Computed values

* ZrAs2 (Pnma): TPSS calculated energy gap 0.00 eV
* Pt3TeSe5 (No. 8), neutral Se-site vacancy (site 5 of 5), 27-site supercell: PBE+D3(BJ) average displacement of first-nearest-neighbor atoms away from the defect site 0.025 Å, largest host-atom relaxation distance 0.135 Å